With rVV10, we obtain for ordered Zr0.5Ti0.5S3 (Pm) a theoretical band gap of 0.7 eV.
With r²SCAN, we obtain for BeZn3Te4 (P-4m2) (+2.4% biaxial strain in the (100) plane, other dimensions held) a theoretical band gap of 1.9 eV.
Calculations on InRbSe (Cmcm) (uniaxially strained by +2% along [010]) with HSE (remark: doubtful: the run may have ended in a false, metastable or unconverged electronic or spin state) yield a theoretical band gap of 0.4 eV.
With HISS, we obtain for Rb2SrSn2Se4 (C2/m) a theoretical band gap of 1.3 eV.
Calculations on Hf3Ru2Ni (P4/mmm) (on the lattice of Hf3Ru2Ir) with r2SCAN+rVV10 yield a theoretical band gap of 0.0 eV.
With r²SCAN, we obtain for molybdenum monoarsenide (P6_3/mmc) a theoretical band gap of 0.0 eV.
Calculations on ordered AlP0.4As0.6 (I-4m2) (-2% (110) biaxial strain) with HSE yield a theoretical band gap of 1.9 eV.
Calculations on Au2ScYGe2 (P3m1) (+0.8% (0001) biaxial strain) with HSE yield a theoretical band gap of 0.0 eV.